Computed values

crystal & space group & system & method & remark & defect formation enthalpy with the Fermi energy at midgap [eV] & q minimizing the formation energy E$_{f}$(q) at E$_{F}$ = E$_{g}$/2 above the VBM [e] \\
\hline
zincblende GaAs & No. 216 & Fe$_\text{i}$, chemical potentials referenced to the elemental phases & rev-vdW-DF2 with HSE06 band edges & a lower state may be missing; not checked against measurements & 2.55 & 1 \\
ordered GeSe$_{0.75}$S$_{0.25}$ & No. 2 & As$_\text{Ge}$, ordered alloy, site 2i, nearest neighbors S ×1 and Se ×2, mean distance 2.53 Å, μ set to pure-element values & rev-vdW-DF2 with HSE06 band edges & not checked against measurements & 0.91 & 1 \\